First-principles data

Within SCAN0, CsLi2ScBr6 (R-3) is found to have a calculated band gap of 5.78 eV.
ScCoIr2B2 (Cccm) (-2% biaxial strain parallel to (010)) was studied in BLYP, where its density of states within about 0.4 eV of the Fermi level equals 0.468 states/eV per atom.